Computed values

r²SCAN+SOC gives the (010) facet of Ti-Nb compound Ti5Nb (space group Amm2, orthorhombic) (film thickness 9.8 Å) (remark: doubtful: it includes the strain energy of another functional's geometry) a γ_surf of 1.98 J m⁻².
r²SCAN predicts that the (010) facet of Sr-In-Sn compound Sr3In2Sn2 (space group Immm, orthorhombic) (film thickness 9.8 Å) has a γ_surf of 0.78 J m⁻².
vdW-DF-cx predicts that the (100) facet of Sr-Pt-Zn compound SrPtZn (space group P4/nmm, tetragonal) (film thickness 10.8 Å) (remark: doubtful: it includes the strain energy of another functional's geometry) has a γ_surf of 1.01 J m⁻².
vdW-DF-cx predicts that the (001) facet of Pd-Ni compound Pd4Ni (space group I4/mmm, tetragonal) (film thickness 9.3 Å) has a γ_surf of 2.08 J m⁻².